DFT results

Crystal  System  Method  Remark  Result
slab model of the orthorhombic Pca21 HfO2 (111) surface (free-standing, 5 cation layers)  polar axis c, with 1 × (O replaced by 2 F) on each face per 45 Å² cell  r2SCAN+rVV10  not checked against measurements  energy of the crystal that it was cut from relative to the bulk monoclinic (P21/c) phase 44.8 meV per cation; vacuum level at the polarization's positive face minus that at its negative face -2.34 eV; change in ionisation energy from the bare film (from the bulk band edge, mean of both faces) 0.57 eV
a free-standing (001) film of 2 cation layers cut from polar orthorhombic (Pca21) Hf0.5Zr0.5O2  polar axis c, Hf and Zr in alternate planes, with 1 × (OH⁻ added on the positive face and H⁺ added on the negative face) per 26 Å² cell  r2SCAN on r2SCAN+rVV10 geometries  not checked against measurements  energy of the crystal that it was cut from relative to the bulk monoclinic (P21/c) phase 55.3 meV per cation
isolated slab with 2 metal-atom layers built from bulk Fm-3m ZrO2 in the (111) orientation  bare, held to its symmetry  r2SCAN+rVV10  not checked against measurements  energy of the crystal that it was cut from relative to the bulk monoclinic (P21/c) phase 138.1 meV per cation